First-principles data

HSE06 gives Al₁₀As₃P₅Sb₂ (Pm, monoclinic) a theoretical band gap of 0.00 eV.

r2SCAN predicts that a bismuth dopant on a selenium site (Bi(Se)) (next to 1 Se) in LaSe₂ (P2₁/c, monoclinic) (1 in every 16 substituted) has a lattice parameter a of 8.751 Å, a cell length b of 4.274 Å, a length of lattice vector c of 8.555 Å, a mean nearest-neighbor distance dNN of the dopant site of 2.743 Å and a relative change in volume per atom of 1.041 %.

r2SCAN predicts that AlIn₂Sc₄N₇ (Imm2, orthorhombic) has a lattice parameter a of 3.176 Å, a cell length b of 4.522 Å and a length of lattice vector c of 22.11 Å.

LDA predicts that Cd substituting for Sn in Cu4ZnSn (F-43m) (1 in 4) (remark: doubtful: it includes the strain energy of another functional's geometry) has a substitution energy E_sub of 0.43 eV.